compound	symmetry	system	method	remark	result
Si (elemental silicon)	-	substitutional As paired with substitutional As, charge-state-specific ground-state geometry	HSE	-	ΔEf (q = 0) at a hydrostatic volume change ΔV/V0 = -1.5% 49 meV; ΔEf (q = 0) at a hydrostatic volume change ΔV/V0 = +1.5% -52 meV; E_f(ε) − E_f(0) for charge state q = 0, biaxial strain ε = -2% in the (001) plane, most favorable orientation 57 meV; E_f(ε) − E_f(0) for charge state q = 0, biaxial strain ε = +2% in the (001) plane, most favorable orientation -111 meV; change in defect formation energy at -1% strain under uniaxial stress along [110] for charge state 0, most favorable orientation -14 meV; change in defect formation energy at +1% strain under uniaxial stress along [110] for charge state 0, most favorable orientation -55 meV
Si2CN4 (silicon carbodiimide nitride)	Aea2, No. 41	Cl interstitial defect	HSE	a lower state may be missing; this method missed its lab check	maximum stable charge state 1 e; lower end of the stable charge-state range -1 e
t-phase Hf0.5Zr0.5O2 (space group P42/nmc) with 6.25 cation% Ce	-	epitaxially strained to the (111) plane of the polar phase at 0% biaxial strain, in its own lowest-energy orientation, single Hf15Zr15Ce2O64 SQS	r2SCAN+rVV10	-	V per cation 33.75 Å^3; mean biaxial stress (tension positive) 0.4 GPa
alpha-quartz silicon(IV) oxide	-	Ir on the Si site, charge-state-specific ground-state geometry	DD-r2SCAN	not checked against measurements	ΔV_rel (q = -1, EF = EV) 12.9 Å^3; trace of the relaxation volume tensor for q = -1, EF at the CBM -7.8 Å^3
MoOBr2/β-Mo2N(001) (mixed Mo/N termination)	-	-	RPBE//rev-vdW-DF2	the same calculation in rev-vdW-DF2 missed its lab check on binding energies; some starts fell apart, so it may be short-lived	adsorption free energy in the harmonic approximation at 200 °C and 10 Pa -1.58 eV; adsorption free energy in the harmonic approximation at 300 °C and 10 Pa -1.28 eV; adsorption free energy in the harmonic approximation at 400 °C and 10 Pa -0.98 eV
isolated W⁰–Pb⁰ atom pair	-	head-on impact, CM-frame energies, lowest electronic state obtained	scalar-relativistic PBE0	not checked against measurements; lacks spin-orbit coupling, which matters here	closest-approach distance at 1 eV 2.140 Å; closest-approach distance at 3 eV 2.024 Å; closest-approach distance at 10 eV 1.824 Å; closest-approach distance at 30 eV 1.584 Å; closest-approach distance at 100 eV 1.293 Å
a-Al2O3 with F coverage of 7.2 nm⁻²	-	Al atom (bonded to 2 C, and to F of the surface) of intact adsorbed AlMe3, coverage 0.90 × 10¹⁴ cm⁻²	HSE06 ΔSCF on r2SCAN+rVV10 geometries	not checked against measurements; one small patch, and a learned potential made the glass; the surface is metastable, as it has a lower form; partly dissociated, with a bond stretched by over 18%; at best metastable, as a reacted form is lower; a bond of the surface opens	Al 2p3/2 XPS binding energy relative to that of Al with 3 C neighbours in trimethylaluminium vapour 1.39 eV
clean AlN(0001)-2×2 with Al adatoms	-	reaction H2(g) → H* + H* (dissociative adsorption; H goes to the Al rest atom and H to the Al adatom) at an adatom and the nearest rest atom (bare Al and bare Al), 1.00 nm² cell	r2SCAN+rVV10	not checked against measurements	E_ads before reaction (negative = bound) -0.31 eV; reaction energy relative to the separated reactants -1.49 eV
3C-carborundum	-	B on the Si site paired with B on the Si site, charge-state-specific ground-state geometry	HSE	not checked against measurements	ΔEf (q = 0) at a hydrostatic volume change ΔV/V0 = -1.5% -220 meV; ΔEf (q = 0) at a hydrostatic volume change ΔV/V0 = +1.5% 207 meV; E_f(ε) − E_f(0) for charge state q = 0, biaxial strain ε = +2% in the (001) plane, most favorable orientation 282 meV; change in defect formation energy at -1% strain under uniaxial stress along [110] for charge state 0, most favorable orientation -142 meV; change in defect formation energy at +1% strain under uniaxial stress along [110] for charge state 0, most favorable orientation 19 meV
HfF4(100)	-	reaction HfI3* + F* + SiI4(g) → HfI4* + SiFI3(g) at a top Hf atom (originally bonded to 6 F), 1.52 nm² surface cell	r2SCAN+rVV10	not checked against measurements	ΔE_uptake of the ligand 0.69 eV
freestanding (101)-oriented HfO2 thin film 8 cation layers thick, cut from the ferroelectric orthorhombic Pca2_1 phase	-	polar c axis, 36 Å² surface cell with 2 H2O adsorbed per face and 1 H⁺ moved from the P+ face to the P− face	one-shot HSE06 on r2SCAN+rVV10 orbitals and geometries	not checked against measurements; sensitive to the arrangement of H; the k-mesh can miss a band edge	IE (positive polar face) 7.53 eV; IP (P⁻ surface) 6.06 eV; electron affinity E_vac − EC on the side with positive bound polarization charge 2.21 eV; EA of the negatively polarized surface 0.74 eV; calculated energy band gap (counting any surface states) 5.3 eV
cyclo[CH(O)CHCHCHCHCH](ads) on Mo(111)	-	-	rev-vdW-DF2	-	net atoms-in-molecules (AIM) charge of the adsorbate -1.77 e; work function change upon adsorption at one adsorbate per 1.2 nm² -0.42 eV; maximum harmonic vibrational wavenumber of the adsorbate 3059 cm-1
model structure 2 for the SiO2-on-Si(001) system	-	Si atom (bonded to 4 Si at 2.32 to 2.40 Å; 1.2 Å into the Si from the interface) in a stack	r2SCAN ΔSCF on HSE06 geometries	atoms' shifts narrowly missed their lab check; one small model of the interface; the frozen core made Si's shifts 12% too large in test molecules	EB − ⟨EB⟩ for Si 2p (average taken inside the Si layer) -0.10 eV
a-HfO2/a-In2O3 interface with a nearby oxygen vacancy	-	6.5 Å into the amorphous In2O3 from interface 2, total charge 0, reaction: the O vacancy + H2 → 2 H on its cations	r²SCAN	one path at one site in one model; only H's modes are counted; not checked against measurements	ΔZPE of the forward barrier for H -0.130 eV; change in forward barrier height due to zero-point energy, deuterated -0.092 eV; zero-point energy correction to the reverse barrier for hydrogen -0.096 eV; zero-point vibrational energy correction to the reverse activation barrier, deuterium isotope -0.068 eV; ZPE(final state) − ZPE(initial state), H isotope -0.034 eV; reaction ZPE change, products minus reactants, with D -0.024 eV
surface reaction CH2CH_ads → CH2_ads + CH_ads over Ru(10-15)	-	-	harmonic transition-state theory on rev-vdW-DF2	this method missed its lab check on barriers	log10 of the rate constant of the forward reaction in s⁻¹ at 200 °C 1.7; log10 of the rate constant of the forward reaction in s⁻¹ at 300 °C 3.8; log10 of the rate constant of the forward reaction in s⁻¹ at 400 °C 5.2; common logarithm of the rate constant of the back reaction in s⁻¹ per site, at 300 °C and unit coverages -0.2
isolated Na⁰–Tl⁰ atom pair	-	most stable electronic state found, E = 0 for the dissociated atoms	scalar-relativistic ωB97M-V	not checked against measurements; lacks spin-orbit coupling, which matters here	energy relative to the separated atoms at R = 2.6 Å -0.314 eV; energy relative to the separated atoms at R = 2.8 Å -0.612 eV
lithium- and tantalum-codoped wurtzite AlN, with 16.7% and 16.7% of cation sites occupied, respectively	-	fully relaxed Al32Li8Ta8N48 supercell, one special quasi-random structure	r²SCAN	the same calculation in r2SCAN+rVV10 missed its lab check	electronic dielectric constant in the basal plane 5.21; high-frequency dielectric constant parallel to the c axis 5.66
fragmentation of gaseous Zr(NH2)3 into Zr(NH2)2 and NH2⁻ upon electron capture	-	-	ωB97M-V//ωB97X-D3(BJ)	not checked against measurements; a ground state's spin is unsure; spin-contaminated	thermochemical threshold at 0 K 3.81 eV
Si0.75Ge0.25(001)-(2×1) with H background coverage around the reaction site, fully strained to Si (−1.0%)	-	reaction Ge2H6(g) → GeH3* + GeH3* (dissociative adsorption) at the two atoms of one dimer (bare Ge and bare Ge), 2.36 nm² surface cell	r2SCAN+rVV10	not checked against measurements; one random arrangement of the alloy	reactant adsorption energy (negative if bound) -0.52 eV; energy of the product at the best site found, relative to the separated reactants -2.21 eV
a free-standing (111) film of 5 cation layers cut from polar orthorhombic (Pca21) ZrO2	-	polar axis c, with 1 × (O replaced by 2 F) on each face per 46 Å² cell	r2SCAN+rVV10	not checked against measurements; it may have no barrier to the lower form; only metastable	mean cation Bader charge QB in cation layer 1 from the positively polarised surface 2.68 e; mean cation Bader charge QB in cation layer 2 from the positively polarised surface 2.68 e; mean cation Bader charge QB in cation layer 3 from the positively polarised surface 2.68 e; mean cation Bader charge QB in cation layer 4 from the positively polarised surface 2.68 e; mean cation Bader charge QB in cation layer 5 from the positively polarised surface 2.68 e
WGe2 (tungsten digermanide)	Pnma, No. 62	r²SCAN geometry, b < a < c setting	LAK + Boltzmann transport with a constant relaxation time	the same calculation in r2SCAN missed its lab check on Hall coefficients for a constant mean free path; a component's sign depends on the scattering that is assumed	ordinary low-field Hall coefficient RH for B ∥ a at 295 K (negative for electrons) -3.16 ×10⁻¹⁰ m³/C; ordinary Hall coefficient for B ∥ b and ωcτ ≪ 1 at 295 K (RH < 0 for electrons) -76.1 ×10⁻¹⁰ m³/C; low-field ordinary Hall coeff. (295 K, B ∥ c, n-type negative) -54.2 ×10⁻¹⁰ m³/C; ordinary Hall effect (OHE) coefficient averaged over orientations at 295 K (weak field, negative for electrons) -44.5 ×10⁻¹⁰ m³/C
gas-phase reaction PH2(OH) → PH + H2O	-	-	PBE0-D3(BJ)	not checked against measurements	ΔrH(298 K) 196.3 kJ mol⁻¹; reaction entropy at a temperature of 298 K and a pressure of 1 bar 134 J/(mol K)
CoSi (cobalt monosilicide)	P213, No. 198	Pt on the Co site	RPBE + defect scattering theory	not checked against measurements; only the initial slope, as a whole at.% may add far less; may not be converged with the cell's size	specific residual resistivity (dilute limit) 39.9 μΩ cm per at.%
the aqueous cleavage of the In-P bond of In(OH)2(H2O)-PH2 (a cluster model of InP) by water	-	3 further explicit waters, in pure water, hydrolysis	LC-ωPBE-D3(BJ)/SMD//B3LYP-D4	this method missed its lab check; includes the metal's uptake of water; the metal may hold too few waters	Gibbs free energy of the reactant complex relative to the separated reactants at 25 °C 3.6 kJ mol⁻¹; G(TS1) − G(separated reactants) for H transfer at 25 °C 71.3 kJ mol⁻¹; Gibbs energy of the reaction intermediate referenced to the infinitely separated reactants (bond still intact, nothing newly coordinated to the metal except water, 25 °C) 23.5 kJ mol⁻¹; product-complex free energy at 25 °C, referenced to the free reactants 23.9 kJ mol⁻¹
non-crystalline In-Zn oxide of metal composition In:Zn = 1:3	-	O atom (bonded to 1 In and 3 Zn; 3.69 Å from the defect) at interstitial H (charge +1; as a hydroxyl; nearest metals Zn at 2.5 Å, Zn at 2.5 Å, Zn at 2.6 Å, Zn at 2.6 Å and Zn at 2.6 Å)	r²SCAN	not checked against measurements; a learned potential made the glass; includes a lasting rearrangement of the glass; without the cell's charged background, about 0.2 eV higher per unit of positive charge; with the core hole its sign may differ	initial-state oxygen 1s core-electron binding energy minus its mean value in the film without defects -0.42 eV; ΔEB(O 1s, initial state) with respect to the same site in the defect-free cell 0.14 eV
TiP-type HfAs	P63/mmc	r2SCAN structure	r2SCAN + Boltzmann transport with a constant mean free path	this method missed its lab check	effective carrier density derived from the magnitude of the averaged Hall coefficient at 295 K 0.576 ×10²² cm⁻³; Hall mobility at 295 K divided by the mean free path in nm 3.98 cm²/(V s)
α′-Ag3In	-	relaxed using the r2SCAN functional	HSE	-	ballistic-limit conductance per cross-sectional area, current crossing the (001) plane 0.783 ×10¹⁵ S/m²; ballistic-limit conductance per cross-sectional area, current crossing the (110) plane 0.839 ×10¹⁵ S/m²; ballistic-limit conductance per cross-sectional area, current crossing the (111) plane 0.826 ×10¹⁵ S/m²
Si2Cl6 adsorbed on amorphous Si3N4 with 4.3 NH2 and 4.3 NH per nm²	-	coverage 0.86 per nm², intact	r2SCAN+rVV10	one small patch, and a learned potential made the glass; the surface is metastable, as it has a lower form	adsorption-induced deformation energy of the surface 0.57 eV; molecular deformation energy on adsorption 2.60 eV; adsorbate-surface interaction energy relative to the deformed fragments -4.17 eV; non-local dispersion part of the adsorption energy -0.61 eV
non-crystalline Ga-Zn oxide of metal composition Ga:Zn = 1:2	-	O atom (neighbours Zn at 1.90 Å (which has 4 O), Ga at 1.97 Å (5 O), Zn at 2.02 Å (4 O), Zn at 2.24 Å (4 O)), defect-free, melt-quenched sample 2	LAK ΔSCF on r2SCAN geometries	not checked against measurements; a learned potential made the glass	ΔEB(O 1s) with respect to the pristine-film O average 0.22 eV
bixbyite diindium trioxide	-	vanadium on the In site, indium site of C2 point symmetry, charge q = +2, scattering from mobile carriers omitted, [defect] = 1 × 10²⁶ m⁻³, temperature 300 K, relaxation-time approx.	HSE06 (partly with r2SCAN force constants) + T-matrix and Boltzmann transport	the same calculation in r2SCAN missed its lab check on dopants that give free carriers; the defect's scattering is probably a little low	phonon frequency at 50% cumulative lattice thermal conductivity 1.2 THz; cutoff phonon mean free path for 50% accumulation of κ_lat 150 nm
clean (100) surface of TiN	-	C atom (bonded to 2 H and 2 C; 3.2 Å above the adsorbate-free surface's top heavy atom) of intact adsorbed butanal, coverage 0.86 × 10¹⁴ cm⁻²	PBEsol ΔSCF on r2SCAN+rVV10 geometries	its lab check passed, but had no case like this; the hole is probably overscreened in this small cell	C 1s core-electron binding energy (CEBE) from EF on a scale anchored to one measured line 285.12 eV
TaN	P-62m	r2SCAN structure	LAK	-	average carrier speed at the Fermi level 7.96 ×10⁵ m/s